formula & symmetry & case & functional & remark & result \\
\hline
SiC & - & Al migration by the interstitial mechanism, 4H, charge +1 & r2SCAN & this method missed its lab check & energy barrier for diffusion within the (0 0 1) plane 1.25 eV \\
polar orthorhombic HfO$_2$ & - & interstitial cobalt diffusion, neutral charge state, unpaired electrons: 1 & RPA+ on r2SCAN's orbitals & this method missed its lab check & [0 0 1] migration barrier 1.54 eV \\
corundum Al$_2$O$_3$ & - & interstitial arsenic diffusion, 1- charge state & CCSD(T) embedded in RPA+ & this method missed its lab check & E$_m$ (3D) 1.39 eV \\
rutile GeO$_2$ & - & interstitial copper diffusion, 2+ charge state, unpaired electrons: 1 & r2SCAN & this method missed its lab check & [0 0 1] migration barrier 0.40 eV \\
rutile SnO$_2$ & P4$_2$/mnm & interstitial lanthanum diffusion, 3+ charge state & HSE06 & The lowest form's or the saddle's largest moves, in the smaller cell and then in HSE06, add up to over 0.8 Å, so HSE06's value is less sure & E$_m$ (3D) 2.23 eV \\
zinc-blende InP & - & interstitial gold diffusion, 1+ charge state & CCSD(T) embedded in RPA+ & - & E$_m$ (3D) 0.68 eV \\
diamond-cubic C & - & interstitial helium diffusion, neutral charge state & RPA+ on HSE06's orbitals & - & E$_m$ (3D) 2.28 eV \\
zinc-blende ZnSe & - & interstitial platinum diffusion, neutral charge state & RPA+ on HSE06's orbitals & this method missed its lab check & E$_m$ (3D) 0.68 eV \\